Computed values

formula	system	functional	remark	Ga 2p3/2 core-level shift with respect to the substrate line [eV]
am-InGaZnO4 with a surface OH concentration of 6.9 per nm²	surface Ga atom (bonded to 5 O; 1.8 Å below the surface's top heavy atom)	HSE06 ΔSCF on r2SCAN+rVV10 geometries	its lab check passed, but had no case like this; one small patch, and a learned potential made the glass; the surface is metastable, as it has a lower form	0.57